Calculated properties

r2SCAN+rVV10 predicts that NiSi(010) (Pnma, b < a and b < c) with 21.3 H atoms per nm² adsorbed on the clean surface (surface unit cell of 1.13 nm²) (remark: a rebuilt layer, which a real surface needn't reach; the starting surface has a lower form) has a work function of 4.66 eV and a change in work function from the unmodified surface of -0.12 eV.

r2SCAN+rVV10 predicts that a pseudomorphic Ag film on Rh(100) (film thickness of 2 monolayers) has a work function of 4.41 eV, a shortest distance from the first layer to substrate Rh of 2.86 Å, a Bader charge per atom of the first layer of 0.05 e, a magnitude of the top layer's Hirshfeld spin moment per atom of 0.00 μB and a top layer's d-band centre relative to the Fermi level of -4.52 eV.

rev-vdW-DF2//r2SCAN+rVV10 gives N-covered Mo(100) at a coverage of 10.1 N atoms/nm², starting from the clean surface (surface unit cell of 0.79 nm²) (remark: a rebuilt layer, which a real surface needn't reach; r2SCAN+rVV10 missed its lab check on level shifts; r2SCAN+rVV10's magnetism here may be an artefact) a work function of 4.03 eV and a change in work function from the unmodified surface of -0.33 eV.

rev-vdW-DF2 predicts that an adlayer of chd on Al-terminated RuAl(100) (1.61 nm² cell, chd: 1,3-cyclohexadiene) has a work function (0.6 per nm²) of 3.46 eV, a mean Bader charge per adsorbate (0.6 per nm²) of -1.58 e, a work function (1.2 per nm²) of 3.52 eV, a mean Bader charge per adsorbate (1.2 per nm²) of -1.57 e, a work function (1.9 per nm²) of 3.58 eV and a mean Bader charge per adsorbate (1.9 per nm²) of -1.56 e.

rev-vdW-DF2 predicts that one Au atom on a free-standing pristine NbS2 monolayer with the trigonal prismatic 1H structure (adsorption geometry, 48-atom sheet under periodic boundary conditions) has a work function (on the atom's side) of 5.84 eV.

RPBE//r2SCAN+rVV10 gives H-covered Ir(111) at a coverage of 23.6 H atoms/nm², starting from the clean surface (surface unit cell of 0.76 nm²) (remark: r2SCAN+rVV10 missed its lab check on level shifts) a work function of 4.53 eV and a change in work function from the unmodified surface of -0.83 eV.

RPBE on rescaled r2SCAN geometries predicts that an unsupported nanowire of diameter 1.26 nm with its axis along [100], made of WSi2 (I4/mmm) (30-atom W10Si20 repeat unit) (remark: this method missed its lab check on elements' work functions) has a work function of 4.52 eV.

RPBE on rescaled r2SCAN geometries predicts that a freestanding 0.22-nm-thick (100)-oriented thin film of CoSi (P2_13) (4-atomic-layer slab, Co/Si termination on both sides, each cut 0.87 Å above the adjacent Co/Si layer) (remark: this method missed its lab check on elements' work functions; the relaxation wasn't fully converged) has a work function of 4.79 eV.

rev-vdW-DF2 predicts that the C6H6 adlayer on the Si-terminated (10-11) surface of hexagonal MoSi2 (1.78 nm² surface supercell) has a work function (2.2 per nm²) of 4.70 eV, a mean Bader charge per adsorbate (2.2 per nm²) of -0.01 e, a work function (2.8 per nm²) of 4.68 eV, a mean Bader charge per adsorbate (2.8 per nm²) of -0.02 e, a work function (3.4 per nm²) of 4.61 eV and a mean Bader charge per adsorbate (3.4 per nm²) of -0.02 e.

r2SCAN+rVV10 gives H-covered Pd(111) at a coverage of 15.3 H atoms/nm², starting from the clean surface (surface unit cell of 0.79 nm²) (remark: its electronic state is in doubt; r2SCAN+rVV10's magnetism here may be an artefact; this method missed its lab check on level shifts) a work function of 5.45 eV and a change in work function from the unmodified surface of 0.19 eV.

RPBE on rescaled r2SCAN geometries predicts that an unsupported nanowire of diameter 0.86 nm with its axis along [10-10], made of Ru (P6_3/mmc) (20 atoms in one repeat length) (remark: this method missed its lab check on elements' work functions) has a work function of 4.15 eV.

rev-vdW-DF2//r2SCAN+rVV10 gives Br-covered Cu(111) at a coverage of 18.2 Br atoms/nm², starting from the clean surface (surface unit cell of 0.66 nm²) (remark: a rebuilt layer, which a real surface needn't reach; r2SCAN+rVV10 missed its lab check on level shifts) a work function of 6.00 eV and a change in work function from the unmodified surface of 0.94 eV.

r2SCAN meta-GGA gives a freestanding 1.35-nm-thick (110)-oriented thin film of W (Im-3m) (number of atomic layers N = 6) (remark: this method missed its lab check on elements' work functions) a work function of 4.86 eV.

rev-vdW-DF2 gives the platinum (111) surface with adsorbed BH (1.29 nm² surface supercell) (remark: the surface itself rearranges; at best metastable in rev-vdW-DF2) a work function (21.8 per nm²) of 4.74 eV, a mean Bader charge per adsorbate (21.8 per nm²) of 0.24 e, a work function (22.5 per nm²) of 4.67 eV and a mean Bader charge per adsorbate (22.5 per nm²) of 0.22 e.

PBEsol on rescaled r2SCAN geometries predicts that a free-standing 0.63 nm thick (110) film of RhAl (Pm-3m) (3 atomic layers, with 8 F atoms/nm² adsorbed in an ordered layer on the top face) (remark: this method missed its lab check on elements' work functions) has a work function (mean of the top and bottom faces) of 5.79 eV.

PBEsol on rescaled r2SCAN geometries gives an unsupported nanowire of diameter 0.79 nm with its axis along [2-1-10], made of VSi2 (P6_222) (18-atom V6Si12 repeat unit) (remark: this method missed its lab check on elements' work functions; partly reconstructed from the ideal cut) a work function of 4.64 eV.

rev-vdW-DF2 gives Si/Ti-terminated Ti5Si3(0001) with additional Si adatoms on top (1.44 nm² surface supercell) (remark: lies above a mixture of thinner and denser layers in rev-vdW-DF2; the program warned about an electronic state) a work function (8.3 per nm²) of 5.01 eV, a mean Bader charge per adsorbate (8.3 per nm²) of -0.25 e, a work function (10.4 per nm²) of 4.86 eV, a mean Bader charge per adsorbate (10.4 per nm²) of -0.21 e, a work function (12.5 per nm²) of 4.68 eV and a mean Bader charge per adsorbate (12.5 per nm²) of -0.19 e.

RPBE on rescaled r2SCAN geometries predicts that an unsupported nanowire of diameter 1.27 nm with its axis along [111], made of Al (Fm-3m) (55 atoms in one repeat length) (remark: this method missed its lab check on elements' work functions) has a work function of 4.10 eV.

rev-vdW-DF2 gives an adsorbed CH3C5H4 layer on rhodium (111) (1.01 nm² surface supercell) a work function (1.0 per nm²) of 4.41 eV, a mean Bader charge per adsorbate (1.0 per nm²) of -0.12 e, a work function (2.0 per nm²) of 3.94 eV, a mean Bader charge per adsorbate (2.0 per nm²) of -0.22 e, a work function (3.0 per nm²) of 3.58 eV and a mean Bader charge per adsorbate (3.0 per nm²) of -0.28 e.

rev-vdW-DF2 gives an adlayer of Me-amd on Al-terminated θ-CuAl2(001) (1.46 nm² cell, Me-amd: N,N'-dimethylacetamidinate) (remark: the surface itself rearranges) a work function (4.1 per nm²) of 1.78 eV and a mean Bader charge per adsorbate (4.1 per nm²) of -1.01 e.

r2SCAN+rVV10 predicts that pseudomorphic Pd on bare TaC(100) (3 monolayers) has a work function of 4.71 eV, a shortest distance from the first layer to substrate C of 2.02 Å, a Bader charge per atom of the first layer of -0.15 e, a magnitude of the top layer's Hirshfeld spin moment per atom of 0.27 μB and a top layer's d-band centre relative to the Fermi level of -1.71 eV.

r2SCAN+rVV10 predicts that a magnesium film strained to the in-plane lattice constant of bare, titanium-terminated TiN(111) (1 ML coverage) (remark: the slab's magnetism may be an artefact) has a work function of 4.27 eV, a shortest distance from the first layer to substrate Ti of 3.03 Å and a magnitude of the top layer's Hirshfeld spin moment per atom of 0.00 μB.

rev-vdW-DF2 predicts that adsorbed NO on the Ni-terminated (100) surface of δ-Ni2Si (axis setting b < a < c) (1.05 nm² surface supercell) (remark: the surface itself rearranges; at best metastable in rev-vdW-DF2) has a work function (15.3 per nm²) of 5.62 eV and a mean Bader charge per adsorbate (15.3 per nm²) of -0.50 e.

rev-vdW-DF2 gives the NH adlayer on the Si-terminated CoSi2(111) surface (1.12 nm² surface supercell) (remark: the surface itself rearranges) a work function (3.6 per nm²) of 4.03 eV, a mean Bader charge per adsorbate (3.6 per nm²) of -1.33 e, a work function (9.9 per nm²) of 3.02 eV, a work function (10.8 per nm²) of 3.17 eV, a mean Bader charge per adsorbate (10.8 per nm²) of -1.37 e and a work function (11.7 per nm²) of 3.68 eV.